First-principles data

Compound & Space group & Case & Functional & Remark & Result \\
\hline
tetragonal Ti$_{4}$SiBi$_{2}$(101) surface & I4/mcm, #140 & film thickness 6.6 Å & r2SCAN & - & density of states within about 0.2 eV of the Fermi energy 0.999 states/eV per atom \\
orthorhombic PdMgF$_{4}$(010) surface & Cmmm, #65 & film thickness 13.3 Å & HISS & doubtful: it includes the strain energy of another functional's geometry & surface energy γ 0.46 J/m2 \\
monoclinic BaAs$_{2}$P & C2/m, #12 & $\mathrm{S_{P}}$ center, substitution level 1/8 & rev-vdW-DF2 & doubtful: it includes the strain energy of another functional's geometry & substitutional energy 0.59 eV \\
rhombohedral nickel(III) fluoride(11-20) surface & R-3, #148 & film thickness 12.0 Å & vdW-DF & - & electron work function 8.24 eV \\